Computed values

Σ5 (210)[001] symmetric tilt grain boundary in CsCl-type RuAl; PBEsol (remark: not checked against measurements); work of separation: 3.96 J/m²
oxygen vacancy (V_O) in amorphous indium zinc oxide with In:Zn = 1:3, per-site values, averaged; DD-PBE0 + transition-state theory with r²SCAN prefactors (remark: a learned potential made the glass; not checked against measurements); log10 of the lowest-barrier hop's rate per second (charge +2, the vacancy moves, at 100 °C): 5.4; log10 of the lowest-barrier hop's rate per second (charge +2, the vacancy moves, at 250 °C): 7.6; log10 of the lowest-barrier hop's rate per second (charge +2, the vacancy moves, at 400 °C): 8.8
M-phase (P21/c) ZrO₂ (-111) film with 6 layers of metal ions and vacuum on both sides, clean surfaces, 2 Gd substituting for Zr and 1 O vacancy per 44 Å² cell, dopants in the surface cation layer; one-shot HSE06 on r²SCAN+rVV10 orbitals and geometries (remark: the same calculation in r2SCAN+rVV10 missed its lab check); segregation energy from the film's middle (negative if favorable): -1.045 eV per Gd
amorphous In-Ga-Zn oxide (In:Ga:Zn = 3:1:2), O atom (neighbours Zn at 2.00 Å (which has 4 O), In at 2.15 Å (5 O), In at 2.19 Å (5 O), In at 2.20 Å (6 O)), defect-free, quenched sample 2, 1 eV broadening, energy scale calibrated to ZnO's measured peak; LAK with a full core hole on r²SCAN geometries (remark: such values missed their lab check; a learned potential made the glass); onset of the O K-edge absorption (where the cross-section reaches 0.25 Mb): 531.88 eV; centroid of the O K-edge absorption (over 528 to 548 eV): 538.26 eV; peak energy of the O K-edge absorption (1st of 2 peaks): 534.0 eV; peak energy of the O K-edge absorption (2nd of 2 peaks): 537.9 eV
an isolated pair of neutral Na and Sr atoms, lowest electronic state found, relative to the separate atoms; scalar-relativistic MP2 (remark: not checked against measurements); interaction energy (0.3 Å apart): 3282.5 eV; interaction energy (0.35 Å apart): 2237.9 eV; interaction energy (0.4 Å apart): 1588.9 eV; interaction energy (0.45 Å apart): 1169.4 eV; interaction energy (0.5 Å apart): 882.8 eV; interaction energy (0.6 Å apart): 511.7 eV
amorphous In-Ga-Zn oxide (In:Ga:Zn = 1:3:2), Zn atom (bonded to 4 O; 3.70 Å from the defect) at interstitial H (charge +1; as a hydroxyl; nearest metals Ga at 2.3 Å, Zn at 2.7 Å, In at 2.7 Å, Ga at 2.9 Å and In at 2.9 Å); r2SCAN (remark: such values missed their lab check; a learned potential made the glass; the sign means little, as η is near 1); quadrupole coupling C_Q of ⁶⁷Zn: 21.9 MHz; field-gradient asymmetry η: 0.91
monoclinic HfO₂, complex of hydrogen at an interstitial site and hydrogen at an interstitial site (Hᵢ–Hᵢ), net magnetization 1 μB (q = +1), 0 μB (q = 0), metastable geometry for q = +1; r2SCAN (remark: one charge is never the lowest (negative U); from an extrapolated curve; such values missed their lab check); relaxation energy (charge +1, from the geometry of charge 0): 1.86 eV
amorphous-phase InGaZnO₄, Zn atom (neighbours O at 1.87, 1.90, 1.96 and 2.32 Å; nearest metal Ga at 3.08 Å; 3.24 Å from the defect) at an O vacancy holding one H (charge 0; as H on metal; the missing O was bonded to 1 In, 1 Ga and 1 Zn; nearest metals Ga at 1.8 Å, Zn at 2.1 Å, In at 2.5 Å, Zn at 2.7 Å and Zn at 3.2 Å); r2SCAN (remark: a learned potential made the glass; it may ionize in a larger cell; this form is never the stable one in HSE06); net s spin on the atom (in its PAW sphere): 0.006 electrons; net p spin on the atom (in its PAW sphere): 0.005 electrons; net d spin on the atom (in its PAW sphere): 0.002 electrons
Mo (110), bare, reaction MoCl5 → MoCl4* + Cl* at a full inhibitor layer of acetic acid (bound by AcOH → C2H3O* + O* + ½ H2; 3.9 per nm²), 10 Pa gas pressure, 1.54 nm² cell; transition-state theory on rev-vdW-DF2//r²SCAN+rVV10 (remark: not checked against measurements; from a constrained structure, not a true saddle; with estimated vibrations); log10 of the net rate per site in s⁻¹, ignoring competing reactions (250 °C): 4.1; log10 of the net rate per site in s⁻¹, ignoring competing reactions (400 °C): 4.0; log10 of the net rate per site in s⁻¹, ignoring competing reactions (550 °C): 1.4
Si(110), with one H on each top Si atom, C atom (in C2H5; bonded to 2 H and C, and to Si of the surface) of reacted C2H4 (turned into C2H5 (with H from the slab, on Si)), coverage 0.80 per nm²; r²SCAN ΔSCF on r²SCAN+rVV10 geometries (remark: not checked against measurements; other products may be lower); core-level C 1s binding-energy shift (relative to C bonded to 2 H and C in gaseous C2H4): -2.26 eV; initial-state part of the C 1s shift (relative to C bonded to 2 H and C in gaseous C2H4): 0.16 eV; final-state (screening) part of the C 1s shift (relative to C bonded to 2 H and C in gaseous C2H4): -2.42 eV
Ru(0001) surface covered by a quarter monolayer of oxygen on hcp sites in a (2×2) pattern, reaction Ru(dmbd)(CO)3 → C9H9O3Ru* + H* (by C-H scission, on the surface's metal atoms; Ru(dmbd)(CO)3 = tricarbonyl(2,3-dimethylbutadiene)ruthenium), 1.01 nm² of surface per supercell; optB88-vdW//r²SCAN+rVV10 (remark: r2SCAN+rVV10 missed its lab check on barriers); activation barrier (from the adsorbed state): 1.66 eV; transition-state energy (relative to the separated reactants): -1.16 eV
polar orthorhombic Hf₀.₅Zr₀.₅O₂ (space group 29) with cation-site Ba at 6.25% and compensating O vacancies on 3.12% of the O sublattice, fully relaxed Hf₁₅Zr₁₅Ba₂O₆₂ supercell, one special quasi-random structure; PBEsol (remark: not checked against measurements); mean optical permittivity: 5.26
elementary step O₃* → O₂* + O* on O-covered Rh(111) with 6.0 preadsorbed O atoms per nm², slab area 1.01 × 10⁻¹⁴ cm² per cell; harmonic transition-state theory on optB88-vdW//rev-vdW-DF2 (remark: the same calculation in rev-vdW-DF2 missed its lab check on clean surfaces' barriers); log10 of the backward rate constant in s⁻¹ (300 °C, per site at unit coverages): -4.3; log10 of the reaction probability per collision from the gas (300 °C, if the layer doesn't block it): 0.0
Mg substituting for In, with H added, near the a-HfO₂/a-In₂O₃ interface, in the amorphous In₂O₃, 3.0 Å away from interface 1; HSE06 (remark: one site in one model); net spin moment (charge state +1): 1 μB; largest Hirshfeld spin of one atom, on O (charge state +1): 0.82 μB
pair of neutral Nb and Au atoms in vacuum, head-on impact, CM-frame energies, lowest electronic state obtained; scalar-relativistic Hartree-Fock (remark: not checked against measurements); distance of closest approach (at 1 eV): 2.180 Å; distance of closest approach (at 3 eV): 2.020 Å; distance of closest approach (at 10 eV): 1.764 Å; distance of closest approach (at 30 eV): 1.491 Å; distance of closest approach (at 100 eV): 1.207 Å; distance of closest approach (at 300 eV): 0.969 Å
chromium-doped AlN, hexagonal BN-like polymorph with planarity enforced, 16.7% cation-site doping, fully relaxed Al₄₀Cr₈N₄₈ supercell, one special quasi-random structure; r²SCAN+rVV10 (remark: not checked against measurements; an electronic state is unsure); lattice constant a: 3.324 Å; lattice constant c: 4.122 Å